At the PBEsol+DMFT level, Al₆CoWTa (P2, No. 3) shows a long-time d-shell moment in the paramagnet (maximum over sites) of 0.117 Bohr magnetons, a largest unscreened (instantaneous) d-shell local moment of 1.386 Bohr magnetons and a quasiparticle mass enhancement 1/Z of 1.073.
According to PBEsol+DMFT, Sn₄Fe₃ (C2/m, No. 12) has a long-time d-shell moment in the paramagnet (maximum over sites) of 1.650 Bohr magnetons, a largest unscreened (instantaneous) d-shell local moment of 2.227 Bohr magnetons and a quasiparticle mass enhancement 1/Z of 3.690.
According to PBEsol+DMFT, NiCuNb (Pma2, No. 28) has a long-time d-shell moment in the paramagnet (maximum over sites) of 0.369 Bohr magnetons, a largest unscreened (instantaneous) d-shell local moment of 1.813 Bohr magnetons and a quasiparticle mass enhancement 1/Z of 1.304.
According to PBEsol+DMFT, Co₃Fe₂Mn₅ (P4/mmm, No. 123) has a long-time d-shell moment in the paramagnet (maximum over sites) of 3.078 Bohr magnetons and a largest unscreened (instantaneous) d-shell local moment of 3.349 Bohr magnetons.
At the PBEsol+DMFT level, GdMnSi (P4/nmm) (-0.5% biaxial strain in the (100) plane) shows a long-time d-shell moment in the paramagnet (maximum over sites) of 1.922 Bohr magnetons and a largest unscreened (instantaneous) d-shell local moment of 2.614 Bohr magnetons.
According to PBEsol+DMFT, Re₇V₂ (P3̄m1, No. 164) has a long-time d-shell moment in the paramagnet (maximum over sites) of 0.119 Bohr magnetons, a largest unscreened (instantaneous) d-shell local moment of 1.754 Bohr magnetons and a quasiparticle mass enhancement 1/Z of 1.063.
According to PBEsol+DMFT, WC-type niobium nitride (sheared by +3% between the [0001] and [112̄0] axes) has a long-time d-shell moment in the paramagnet (maximum over sites) of 0.000 Bohr magnetons, a largest unscreened (instantaneous) d-shell local moment of 1.568 Bohr magnetons and a quasiparticle mass enhancement 1/Z of 1.078.
According to PBEsol+DMFT, WTi₂ZrC₄ (C2/m, No. 12) has a long-time d-shell moment in the paramagnet (maximum over sites) of 0.043 Bohr magnetons, a largest unscreened (instantaneous) d-shell local moment of 1.497 Bohr magnetons and a quasiparticle mass enhancement 1/Z of 1.032.
At the PBEsol+DMFT level, IrTi₄Zr (C2/m, No. 12) shows a long-time d-shell moment in the paramagnet (maximum over sites) of 0.204 Bohr magnetons, a largest unscreened (instantaneous) d-shell local moment of 1.663 Bohr magnetons and a quasiparticle mass enhancement 1/Z of 1.185.
At the PBEsol+DMFT level, Ru₄NbGe₃ (I4/mmm, No. 139) shows a long-time d-shell moment in the paramagnet (maximum over sites) of 0.128 Bohr magnetons, a largest unscreened (instantaneous) d-shell local moment of 1.628 Bohr magnetons and a quasiparticle mass enhancement 1/Z of 1.173.
According to PBEsol+DMFT, YCo2Si2 (Fmmm) (on the lattice of UCo2Si2) has a long-time d-shell moment in the paramagnet (maximum over sites) of 0.149 Bohr magnetons, a largest unscreened (instantaneous) d-shell local moment of 1.364 Bohr magnetons and a quasiparticle mass enhancement 1/Z of 1.245.
At the PBEsol+DMFT level, Co₄RuZr (F4̄3m, No. 216) ((001)-plane biaxial strain: +2%) shows a long-time d-shell moment in the paramagnet (maximum over sites) of 0.603 Bohr magnetons, a largest unscreened (instantaneous) d-shell local moment of 1.570 Bohr magnetons and a quasiparticle mass enhancement 1/Z of 1.808.